| crystal | system | theory | remark | result |
|---|---|---|---|---|
| Si-site C complexed with H in the vicinity of the interface between SiO₂ and basal-plane 4H-SiC | 1.4 Å into the 4H-SiC from its (0001̄) carbon-face interface with SiO₂ (interface 2) | HSE06 | one site in one model; includes a wider rearrangement of the stack; its depth differs with its charge; this method missed its lab check | +3/+1 trap level above the valence band edge of 4H-SiC 0.34 eV |
| interstitial H near the interface of Al2O3 on 4H-SiC(0001) | 2.5 Å into the 4H-SiC from interface 2, the C face, (000-1), of 4H-SiC against Al2O3, bonded to 1 C + 1 Si at charge +1, bonded to 1 C at charge -1 | r2SCAN | one site in one model; a metastable level in HSE06; the same calculation in HSE06 missed its lab check | +1/0 trap level above the valence band edge of 4H-SiC 1.52 eV; 0/-1 trap level above the valence band edge of 4H-SiC 1.51 eV |